DFT results

clean monoclinic ZrO$_{2}$(-111) surface, surface Zr atom (bonded to 6 O, and to F of the adsorbate; 0.8 Å below the adsorbate-free surface's top heavy atom) beside intact adsorbed HF, coverage 0.75 per nm² by HSE06 ΔSCF on r2SCAN+rVV10 geometries (remark: its lab check passed, but had no case like this; its calibration, in a metal, may not carry over; at best metastable, as a reacted form is lower; less sure for a transition metal in a compound) → binding energy E$_{b}$ of the zirconium 3d5/2 level with respect to the vacuum level of the surface without adsorbates (calibrated to one measured line) 186.86 eV
wurtzite AlN with Be on 4.17% of the cation sites and Ge on 4.17% of the cation sites, stress-free, one quasi-random Al44Be2Ge2N48 cell, uniform polarization reversal through the layered hexagonal structure by r2SCAN+rVV10 (remark: not checked against measurements) → ferroelectric switching barrier 247.2 meV per formula unit, E$_{reversed}$ − E$_{initial}$ (dopants fixed in place) 0.5 meV per formula unit, spontaneous polarization P$_{s}$ (half the switched charge along c) 136.2 μC cm⁻²
protonolysis reaction Al(CH$_{3}$)(OH)$_{2}$(g) + H$_{2}$O(g) → Al(OH)$_{3}$(g) + CH$_{4}$(g) by transition-state theory with Eckart tunneling on r2SCAN-D4//ωB97X-D3(BJ) (remark: the same calculation in ωB97M-V missed its lab check on rates) → log₁₀ of the rate coefficient in cm³ molecule⁻¹ s⁻¹ at 100 °C in the high-pressure limit -11.1, log₁₀ of the rate coefficient in cm³ molecule⁻¹ s⁻¹ at 200 °C in the high-pressure limit -11.6, log₁₀ of the rate coefficient in cm³ molecule⁻¹ s⁻¹ at 300 °C in the high-pressure limit -11.9, log₁₀ of the rate coefficient in cm³ molecule⁻¹ s⁻¹ at 400 °C in the high-pressure limit -12.0
6-fold site of α-AlF$_{3}$(01-12), top Al atom (originally bonded to 6 F) carrying 1 py (py = pyridine), 1.92 nm² cell by r2SCAN+rVV10 (remark: a state may be metastable) → Bader charge of the Al atom 2.64 e, total net charge on the ligands (Bader) 0.08 e, distance the Al atom is displaced outwards -0.04 angstrom, shortest aluminum–surface bond length 1.76 angstrom, number of bonds anchoring the aluminum atom to the surface that remain 5
amorphous 2:3:1 indium-gallium-zinc oxide, O atom (bonded to 2 Ga and 1 Zn at 1.81 to 1.98 Å), defect-free, quenched sample 6 by LAK on r2SCAN geometries (remark: such values missed their lab check; a learned potential made the glass) → oxygen-17 quadrupolar coupling C_Q 4.30 MHz
H loss from adsorbed SiHCl$_{3}$ to give SiCl$_{3}$* and H* on the Ni/Si termination of NiSi(111) after preadsorption of 1.7 CH$_{2}$CHCH$_{2}$/nm², 1.16 nm² cell by rev-vdW-DF2 → breaking Si-H bond distance at the TS 1.56 angstrom, modulus of the imaginary harmonic frequency of the transition structure on a rigid slab 78 cm^-1, net Bader charge of the adsorbate at the transition state -0.11 e, ZPE(TS) − ZPE(reactant state) -0.03 eV
bare diamond(100), with symmetric dimers (2×1), C atom (in C4H12NSi; bonded to 3 H and Si; one of 2 alike) of reacted SiMe3(NMe2) (split into C4H12NSi (on C) and CH3 (on C)), coverage 0.99 per nm² by r2SCAN on r2SCAN+rVV10 geometries (remark: other products may be lower) → ground-state Bader charge of C -0.72 e, Bader charge of C with the core hole (hole charge included) -1.41 e, change in adsorbate Bader electron population from the ground state to the core-hole state (overestimates electron transfer) 0.25, highest minus lowest initial-state C 1s core-level shift (CLS) among like atoms 0.06 eV
wurtzite BeO (P6$_{3}$mc), point defect Ta$_{i}$ by DFT-HSE06 (remark: a lower state may be missing; a further charge may be stable; this method missed its lab check) → highest stable charge q 5 e, minimum stable charge q$_{min}$ -5 e
amorphous-phase InGaZnO$_{4}$, H atom (of a hydroxyl; nearest O at 0.967 and 2.15 Å; its O has Ga at 1.91 Å (which has 4 O), Ga at 2.12 Å (5 O)) at interstitial H (charge -1; as a hydroxyl; nearest metals Ga at 2.6 Å, Ga at 2.7 Å, In at 2.9 Å, Ga at 3.0 Å and Ga at 3.4 Å) by DFT-r2SCAN (remark: such values missed their lab check, which had only other elements; a learned potential made the glass; metals trap two of the electrons, and in HSE06 such forms are almost never as stable as charge +1; includes a lasting rearrangement of the glass) → ²H C_Q 0.293 MHz, η$_{Q}$ 0.05
fluorinated bixbyite Y$_{2}$O$_{3}$(111) at a bridging F coverage of 3.1 nm⁻², surface Y atom (bonded to 5 O, and to O of the adsorbate; 1.4 Å below the adsorbate-free surface's top heavy atom; one of 3 alike) beside reacted acetic acid (split into C2H3O2 (on Y) and H (on O)), coverage 0.52 per nm² by r2SCAN ΔSCF on r2SCAN+rVV10 geometries (remark: its lab check passed, but had no case like this; other products may be lower; less sure for a transition metal in a compound) → Y 3d5/2 binding energy shift relative to the substrate peak 0.51 eV, Y 3d5/2 BE shift from the substrate line (initial-state part only) 0.48 eV, final-state term of ΔE$_{B}$(Y 3d5/2) relative to the substrate peak 0.03 eV
Zr(CH$_{3}$)F$_{3}$* + H* ⟶ ZrF$_{3}$* + CH$_{4}$* on the Al-terminated (110) slab of ZrAl$_{3}$ in the D0₂₃ structure by optB88-vdW//rev-vdW-DF2 (remark: the same calculation in rev-vdW-DF2 missed its lab check; the saddle is only one stage's, and another may be higher; DFT didn't follow the whole path) → transition-state energy relative to the separately adsorbed reactants 0.91 eV
gas-phase DEA reaction WCl$_{5}$(NiPr$_{2}$) + e⁻ → WCl$_{4}$(NiPr$_{2}$) + Cl⁻ by ωB97M-V//ωB97X-D3(BJ) (remark: not checked against measurements; far from the other functionals) → thermochemical threshold at 0 K -1.95 eV
amorphous ternary oxide containing gallium and zinc in a mole ratio of 5 to 1, Ga atom (bonded to 5 O at 1.85 to 2.02 Å), defect-free, quenched sample 4 by r2SCAN with semicore states (remark: such values missed their lab check; a learned potential made the glass; the sign means little, as η is near 1) → NQCC C_Q for Ga-71 12.3 MHz
β-Ga$_{2}$O$_{3}$, (Li$_{Ga}$–Cl$_{O}$) defect complex, charge +1, spin 1, on the Ga site with 4 O at a mean 1.84 Å and the O site with 3 Ga at a mean 1.91 Å, about Cs symmetry, nucleus: Ga with 6 O at 1.93 to 2.07 Å, 1.99 Å from the atom with the most spin, mean of 2 alike by DFT-HSE06 (remark: the isotropic part lacks core polarization) → gallium-69 contact hyperfine constant -29.0 MHz, anisotropic part (A∥ − a$_{iso}$)/2 of the ⁶⁹Ga hyperfine interaction -0.25 MHz
sapphire (Al$_{2}$O$_{3}$), (O$_{i}$–Ge$_{Al}$) defect complex, charge 0, spin 1/2, about C1 symmetry, nucleus: Al with 6 O at 1.82 to 2.13 Å, 1.85 Å from the atom with the most spin by r2SCAN on HSE06 geometries (remark: this charge is never the stable one) → ²⁷Al C$_{Q}$ -8.75 MHz, net spin within the atom's Voronoi cell -0.005 electrons
bare TiN(100) surface, Cl atom (in Cl2P; bonded to P, and to Ti of the surface; one of 2 alike) of reacted PCl3 (split into Cl2P (on Ti) and Cl (on Ti)), coverage 0.86 per nm² by r2SCAN ΔSCF on r2SCAN+rVV10 geometries (remark: its lab check passed, but had no case like this; other products may be lower) → BE(Cl 2p3/2) relative to the Fermi edge with single-line experimental calibration 199.59 eV